Simulation summary

| Crystal | Case | Functional | Remark | Defect level (+2/+1) above E<sub>V</sub> of a-Al<sub>2</sub>O<sub>3</sub> [eV] |
|---|---|---|---|---|
| O-vacancy complex with 2 N in place of 2 neighboring O, near the interface between amorphous Al<sub>2</sub>O<sub>3</sub> and the amorphous SiO<sub>2</sub> beneath it | 1.2 Å into the a-Al<sub>2</sub>O<sub>3</sub> from interface 1 | DFT-HSE06 | one site in one model; the glass itself may hold the carrier; includes a wider rearrangement of the stack; this method missed its lab check | 0.23 |